First-principles data

orthorhombic B4 Lu2 Pd5 [Fmmm] by DFT (PBEsol) → lowest zone-center optical phonon frequency (negative if imaginary) -52.50 1/cm
PdPtSi2 [Pmc21] by HISS → lowest zone-center optical phonon frequency (negative if imaginary) 52.26 1/cm
tetragonal Al2 In1 Zr1 [P4/mmm] by DFT (PBEsol) → lowest zone-center optical phonon frequency (negative if imaginary) 126.0 1/cm
hexagonal Al1 Pt2 Si1 Zn4 [P-6m2] by PET-OMAD-S (machine-learned potential) → lowest zone-center optical phonon frequency (negative if imaginary) 50.40 1/cm